Computed values

r2SCAN run on IrCu₃Al₈ in C222, No. 21, +2% biaxial strain in the (001) plane finished: distance from iridium to the furthest atom in its first coordination sphere = 2.599 angstrom, (001) out-of-plane strain = -1.947 %
PBEsol run on Zr₂CoCuSn₂ in P3m1, No. 156 finished: ΔHf = -0.53 eV per atom
PBE run on AuCuIn in Cmcm, -1% biaxial strain in the (001) plane finished: distance from copper to the furthest atom in its first coordination sphere = 2.859 angstrom, (001) out-of-plane strain = 1.063 %
PBE run on Sn5Ge2Si5 in Pmm2 finished: ΔHf = 0.15 eV per atom
PBE+U run on ZnSiN₂ in P2₁/c, No. 14, -0.5% biaxial strain in the (001) plane finished: effective mass of electrons = 0.32 m_0
LDA run on RuPdNi2Si2Ge2 in Pm finished: density of states N(E) averaged over approximately EF ± 0.2 eV = 0.277 states/eV per atom
PBE+D3(BJ) run on ReSSe in R3m, No. 160, on the lattice of WSSe finished: C13 = 31.32 GPa, C33 = 56.21 GPa, C44 = 19.44 GPa, Poisson's ratio νH in the Hill approximation = 0.259
PBEsol run on VMoN₂ in R3̄m, No. 166 finished: density of states N(E) averaged over approximately EF ± 0.2 eV = 0.806 states/eV per atom, Fermi-surface average of vF = 4.009 10⁵ m/s